DFT results

compound, symmetry, case, theory, d(Er–O) for the 5th nearest O atom [Å], Er–O stretching force constant for the 5th nearest O atom [eV/Å²], d(Er–O) for the 6th nearest O atom [Å], Er–O stretching force constant for the 6th nearest O atom [eV/Å²], d(Er–O) for the 7th nearest O atom [Å], Er–O stretching force constant for the 7th nearest O atom [eV/Å²]
monoclinic HfO2, P21/c, "Er on Hf's site, charge -1", DFT (r2SCAN), 2.28, 3.0, 2.30, 1.7, 2.32, 1.9